At the RPBE//rev-vdW-DF2 level, C2H5 adsorbed on Mo(110) precovered with 2.3 (EtCp) per nm² (1.75 nm² cell) (remark: the same calculation in rev-vdW-DF2 missed its lab check on clean surfaces; the clean surface's cell may differ in width) shows a change in adsorption energy relative to the clean surface (positive = weaker binding) of 0.84 eV. According to rev-vdW-DF2, Rh(hfac)(CO)2 adsorbed on Rh(211) precovered with 4.5 Si per nm² (1.78 nm² cell, hfac: hexafluoroacetylacetonate) (remark: this method missed its lab check on clean surfaces; it binds differently on the clean surface) has a change in adsorption energy relative to the clean surface (positive = weaker binding) of 0.49 eV. According to optB88-vdW//rev-vdW-DF2, BH2(ads) on Ru(0001) at a preadsorbed hfac coverage of 1.3 nm⁻² (1.59 nm² cell, hfac: hexafluoroacetylacetonate) (remark: the same calculation in rev-vdW-DF2 missed its lab check on clean surfaces; the clean surface's cell may differ in width) has a change in adsorption energy relative to the clean surface (positive = weaker binding) of -0.05 eV. According to optB88-vdW//rev-vdW-DF2, Ir(CH2CHCH2)3 adsorbed on Ir(111) precovered with 5.0 CH3C per nm² (1.61 nm² cell) (remark: the same calculation in rev-vdW-DF2 missed its lab check on clean surfaces; it binds differently on the clean surface) has a change in adsorption energy relative to the clean surface (positive = weaker binding) of 0.64 eV. According to rev-vdW-DF2, MoI4 adsorbed on (112)-oriented, Si-terminated tetragonal MoSi2 after prior adsorption of 7.3 H atoms/nm² (1.24 nm² cell) (remark: this method missed its lab check on clean surfaces; the surface itself rearranges; the layer rearranges into a higher form than its reference, and a lower one may exist; it may split as it lands; an adsorbed state may be short-lived) has a change in adsorption energy relative to the clean surface (positive = weaker binding) of 1.29 eV. At the RPBE//rev-vdW-DF2 level, SiH3CH3 adsorbed on Si-terminated Mo3Si(110) precovered with 5.9 I per nm² (1.35 nm² cell) (remark: the same calculation in rev-vdW-DF2 missed its lab check on clean surfaces; it binds differently on the clean surface) shows a change in adsorption energy relative to the clean surface (positive = weaker binding) of 0.86 eV. At the RPBE//rev-vdW-DF2 level, AlI3 adsorbed on Al/Co-terminated CoAl(110) precovered with 3.3 CH2CHCH2 per nm² (0.91 nm² cell) (remark: the same calculation in rev-vdW-DF2 missed its lab check on clean surfaces; an adsorbate has partly split; it may split as it lands; a ligand has nearly left the adsorbed molecule) shows a change in adsorption energy relative to the clean surface (positive = weaker binding) of 2.25 eV. At the rev-vdW-DF2 level, Si3H8 adsorbed on Si-terminated TaSi2(10-12) precovered with 15.7 F per nm² (1.53 nm² cell) (remark: this method missed its lab check on clean surfaces; the surface itself rearranges; the layer rearranges into a lower form than its reference; an adsorbed state may be short-lived; it may split as it lands; the layer has a lower arrangement that the search missed; the search may have missed a lower arrangement of the layer; may include a further rebuilding of the surface; the clean surface was searched harder than the layer; it binds differently on the clean surface) shows a change in adsorption energy relative to the clean surface (positive = weaker binding) of 0.70 eV. According to optB88-vdW//rev-vdW-DF2, CO adsorbed on Al-terminated RuAl(100) precovered with 11.2 CO per nm² (1.07 nm² cell) (remark: the same calculation in rev-vdW-DF2 missed its lab check on clean surfaces; it binds differently on the clean surface) has a change in adsorption energy relative to the clean surface (positive = weaker binding) of 0.76 eV. According to RPBE//rev-vdW-DF2, SiHCl3 adsorbate on delta-Ni2Si(100) indexed with b < a < c, Ni termination, precovered with Si at 13.4 nm⁻² (1.05 nm² cell) (remark: the same calculation in rev-vdW-DF2 missed its lab check on clean surfaces; an adsorbed state may be short-lived; it may split as it lands; it binds differently on the clean surface) has a change in adsorption energy relative to the clean surface (positive = weaker binding) of 0.91 eV. According to optB88-vdW//rev-vdW-DF2, Cu(acac)2 adsorbed on Al-terminated θ-CuAl2(001) precovered with 2.7 CH3CH(CH2)CH3 per nm² (1.83 nm² cell, acac: acetylacetonate) (remark: the same calculation in rev-vdW-DF2 missed its lab check on clean surfaces; the surface itself rearranges; the layer rearranges into a higher form than its reference, and a lower one may exist; it may split as it lands; the search may have missed a lower arrangement of the layer; the clean surface was searched harder than the layer) has a change in adsorption energy relative to the clean surface (positive = weaker binding) of 0.05 eV. According to r2SCAN+rVV10//rev-vdW-DF2, NiCp(NO) adsorbed on Si-terminated NiSi2(111) precovered with 5.2 I per nm² (1.15 nm² cell) (remark: the same calculation in rev-vdW-DF2 missed its lab check on clean surfaces; an adsorbed state may be short-lived; it binds differently on the clean surface) has a change in adsorption energy relative to the clean surface (positive = weaker binding) of 0.88 eV.